First-principles data

overlayer of NH3 on Si-terminated Mo5Si3(110), simulation cell of 1.01 nm² in the surface plane / RPBE//rev-vdW-DF2 (remark: not checked against measurements) / integral adsorption energy per adsorbate at 1.0 nm⁻² (negative if bound): -0.44 eV / integral adsorption energy per adsorbate at 2.0 nm⁻² (negative if bound): -0.38 eV / integral adsorption energy per adsorbate at 3.0 nm⁻² (negative if bound): -0.32 eV / integral adsorption energy per adsorbate at 4.0 nm⁻² (negative if bound): -0.14 eV / integral adsorption energy per adsorbate at 5.0 nm⁻² (negative if bound): 0.01 eV
NH3 adsorbed on W(110), simulation cell of 1.14 nm² in the surface plane / optB88-vdW//rev-vdW-DF2 / integral adsorption energy per adsorbate at 0.9 nm⁻² (negative if bound): -1.20 eV / integral adsorption energy per adsorbate at 3.5 nm⁻² (negative if bound): -1.04 eV / integral adsorption energy per adsorbate at 5.3 nm⁻² (negative if bound): -0.88 eV / integral adsorption energy per adsorbate at 7.0 nm⁻² (negative if bound): -0.76 eV
NO adlayer on the Ni/Si-terminated NiSi(010) surface (b < a < c), simulation cell of 1.16 nm² in the surface plane / optB88-vdW//rev-vdW-DF2 (remark: not checked against measurements; the surface itself rearranges; at best metastable in rev-vdW-DF2; a forced packing, past saturation) / integral adsorption energy per adsorbate at 14.7 nm⁻² (negative if bound): -1.35 eV
CO overlayer on ScSi(010) (mixed Sc/Si termination, c < a < b), simulation cell of 1.16 nm² in the surface plane / optB88-vdW//rev-vdW-DF2 (remark: not checked against measurements; the surface itself rearranges; the program warned about an electronic state) / integral adsorption energy per adsorbate at 13.8 nm⁻² (negative if bound): -0.96 eV
an adlayer of CO on Al/Ni-terminated NiAl(110), 0.94 nm² cell / optB88-vdW//rev-vdW-DF2 (remark: not checked against measurements; a forced packing, past saturation) / integral adsorption energy per adsorbate at 14.9 nm⁻² (negative if bound): -0.58 eV / integral adsorption energy per adsorbate at 17.0 nm⁻² (negative if bound): -0.31 eV
C6H6 adsorbed on Mo(110), simulation cell of 1.12 nm² in the surface plane / optB88-vdW//rev-vdW-DF2 (remark: not checked against measurements; a forced packing, past saturation) / integral adsorption energy per adsorbate at 3.6 nm⁻² (negative if bound): -1.33 eV
adsorbed layer of CH3 on Si-terminated MnP-type RhSi(011), indexed with b < a < c, simulation cell of 1.58 nm² in the surface plane / optB88-vdW//rev-vdW-DF2 (remark: not checked against measurements; a forced packing, past saturation) / integral adsorption energy per adsorbate at 11.4 nm⁻² (negative if bound): -1.67 eV
an adlayer of NH3 on Si-terminated CoSi2(111), 1.12 nm² cell / r2SCAN+rVV10//rev-vdW-DF2 (remark: not checked against measurements) / integral adsorption energy per adsorbate at 0.9 nm⁻² (negative if bound): -1.08 eV / integral adsorption energy per adsorbate at 3.6 nm⁻² (negative if bound): -0.65 eV
adlayer of C2H4 on Si-terminated IrSi(011) (axes b < a < c), simulation cell of 1.57 nm² in the surface plane / r2SCAN+rVV10//rev-vdW-DF2 (remark: not checked against measurements) / integral adsorption energy per adsorbate at 0.6 nm⁻² (negative if bound): -1.43 eV / integral adsorption energy per adsorbate at 4.4 nm⁻² (negative if bound): -1.54 eV / integral adsorption energy per adsorbate at 5.1 nm⁻² (negative if bound): -1.56 eV
an adlayer of CO on Ru(10-15), 1.35 nm² cell / r2SCAN+rVV10//rev-vdW-DF2 / integral adsorption energy per adsorbate at 0.7 nm⁻² (negative if bound): -2.40 eV / integral adsorption energy per adsorbate at 3.0 nm⁻² (negative if bound): -2.24 eV / integral adsorption energy per adsorbate at 5.9 nm⁻² (negative if bound): -2.20 eV / integral adsorption energy per adsorbate at 8.9 nm⁻² (negative if bound): -2.15 eV / integral adsorption energy per adsorbate at 11.8 nm⁻² (negative if bound): -2.01 eV / integral adsorption energy per adsorbate at 14.8 nm⁻² (negative if bound): -1.75 eV
an adlayer of C6H6 on Ru/Si-terminated CsCl-type RuSi(110), 1.7 nm² cell / rev-vdW-DF2 (remark: not checked against measurements; at best metastable in rev-vdW-DF2; a forced packing, past saturation) / integral adsorption energy per adsorbate at 2.9 nm⁻² (negative if bound): 0.51 eV
adlayer of chd on Al-terminated RuAl(100), 1.61 nm² cell, chd: 1,3-cyclohexadiene / r2SCAN+rVV10//rev-vdW-DF2 (remark: not checked against measurements; a forced packing, past saturation) / integral adsorption energy per adsorbate at 3.1 nm⁻² (negative if bound): -1.19 eV / integral adsorption energy per adsorbate at 4.3 nm⁻² (negative if bound): -0.38 eV / integral adsorption energy per adsorbate at 5.0 nm⁻² (negative if bound): 0.06 eV / integral adsorption energy per adsorbate at 5.6 nm⁻² (negative if bound): 0.46 eV
an adlayer of CH3 on Si-terminated NiSi2(111), 1.15 nm² cell / RPBE//rev-vdW-DF2 (remark: not checked against measurements; the surface itself rearranges) / integral adsorption energy per adsorbate at 8.7 nm⁻² (negative if bound): -1.78 eV / integral adsorption energy per adsorbate at 9.5 nm⁻² (negative if bound): -1.56 eV
an adlayer of CO on Al-terminated θ-CuAl2(001), 1.46 nm² cell / r2SCAN+rVV10//rev-vdW-DF2 (remark: not checked against measurements; the surface itself rearranges; lies above a mixture of thinner and denser layers in rev-vdW-DF2; may be too high, as it was run without spin) / integral adsorption energy per adsorbate at 2.7 nm⁻² (negative if bound): -0.99 eV / integral adsorption energy per adsorbate at 9.6 nm⁻² (negative if bound): -0.89 eV / integral adsorption energy per adsorbate at 16.4 nm⁻² (negative if bound): -0.54 eV
an adlayer of CH3 on Si/Ti-terminated C54-TiSi2(131) (axes a < b < c), 1.11 nm² cell / rev-vdW-DF2 (remark: not checked against measurements) / integral adsorption energy per adsorbate at 0.9 nm⁻² (negative if bound): -2.33 eV / integral adsorption energy per adsorbate at 2.7 nm⁻² (negative if bound): -2.31 eV / integral adsorption energy per adsorbate at 5.4 nm⁻² (negative if bound): -2.28 eV / integral adsorption energy per adsorbate at 7.2 nm⁻² (negative if bound): -2.17 eV / integral adsorption energy per adsorbate at 8.1 nm⁻² (negative if bound): -2.10 eV / integral adsorption energy per adsorbate at 9.0 nm⁻² (negative if bound): -2.01 eV
an adlayer of CO on Ni-terminated δ-Ni2Si(100) (axes b < a < c), 1.05 nm² cell / RPBE//rev-vdW-DF2 (remark: not checked against measurements; at best metastable in rev-vdW-DF2; a forced packing, past saturation) / integral adsorption energy per adsorbate at 15.3 nm⁻² (negative if bound): 0.02 eV